DFT results

Compound	Symmetry	System	Functional	Result	lab value
Sc$_{2}$MgTl	Fm$\bar{3}$m	-	PBE	density of states within about 0.2 eV of the Fermi level 1.017 states/eV per atom; mean Fermi velocity 2.027 10⁵ m/s	-
NiFe	P$\bar{6}$m2	-	PBE	density of states within about 0.2 eV of the Fermi level 0.887 states/eV per atom; mean Fermi velocity 3.263 10⁵ m/s; spin polarisation near the Fermi level -45.38 %; largest spin moment on one atom 2.438 μB	Fe0.5Ni0.5 (alloy, Fm-3m): ordered moment = 2.54 μB (single crystal, for Fe, 300 K, disordered, neutron scattering)
TiMoSe$_{3}$Te	-	sheet	PBEsol	density of states within about 0.2 eV of the Fermi level 0.573 states/eV per atom	-
β′-AgZn	-	-	LDA	density of states within about 0.2 eV of the Fermi level 0.234 states/eV per atom; mean Fermi velocity 14.27 10⁵ m/s	-